DFT results

rev-vdW-DF2 run on Ga4InAlTe3S3 in No. 8 finished: energy of mixing from In2Ga4Te3S3 and Al2Ga4Te3S3 in the Cm structure = -15.03 meV/atom